Computed values

LaPdGe2 (#63) by DFT-r2SCAN => mean net atomic charge of La from Bader analysis 1.57 e, mean net atomic charge of Pd from Bader analysis -0.83 e, mean net atomic charge of Ge from Bader analysis -0.37 e
ScNi2Pt (#123) by DFT-r2SCAN => reflectivity at 450 nm 60 %, reflectivity at 550 nm 64 %, reflectivity at 633 nm 63 %, reflectivity at 650 nm 63 %
C10H4I2 (#14) by r2SCAN+rVV10 => shortest C–H bond length 1.08 angstrom, smallest carbon–carbon separation d_min 1.22 angstrom, shortest C–I bond length 1.98 angstrom
La2VPt3Si4 (P-4m2) by DFT-r2SCAN => shortest Pt–Si bond length 2.44 angstrom, shortest V–Si bond length 2.53 angstrom, shortest La–Si bond length 3.26 angstrom
MoOCl3 (#14) by r2SCAN+U+rVV10 shifted to the HSE06 gap => n_∞ 2.08, clamped-ion dielectric permittivity ε(∞) 4.31, refractive index at 589 nm 2.18, birefringence Δn at long wavelengths 0.118, birefringence at 589 nm 0.151, direct optical absorption onset E_onset at 1 μm⁻¹ 2.81 eV
HfZrGe (I4/mmm) by DFT-r2SCAN => plasma energy ħω_p 4.00 eV, rms band velocity at the Fermi level 4.45 ×10⁵ m/s, bulk resistivity × electron mean free path 14.3 ×10⁻¹⁶ Ω m², ω_p,min 3.26 eV, highest plasma frequency ω_p in any direction 4.33 eV, electrical resistivity times electron mean free path (ρ·λ) for transport along the best axis 12.8 ×10⁻¹⁶ Ω m²
CaCd4O5 (I4/m) by DFT-r2SCAN => ab-plane effective electron mass 0.21 m_e, electron effective mass along c 0.24 m_e
Ca3AuN (#62) by DFT-r2SCAN => average atomic basin volume of calcium from Bader analysis 14.6 Å3, average atomic basin volume of gold from Bader analysis 47.0 Å3, average atomic basin volume of nitrogen from Bader analysis 20.0 Å3